Calculations on LaPtGa2 (#63) with MACE-MPA-0 (machine-learned potential) (remark: without LO-TO splitting) yield a top zone-centre optical mode of 194 1/cm.

Calculations on Ta8Ag (#139) with PET-OMAD-S (machine-learned potential) (remark: without LO-TO splitting) yield a top zone-centre optical mode of 162 1/cm.

With PET-OMat-S (machine-learned potential), we obtain for YNi6Ge6 (#191) (remark: without LO-TO splitting) a top zone-centre optical mode of 303 1/cm.

Calculations on SrMg5Pd2 (Immm) with SevenNet-0 (machine-learned potential) (remark: without LO-TO splitting) yield a top zone-centre optical mode of 279 1/cm.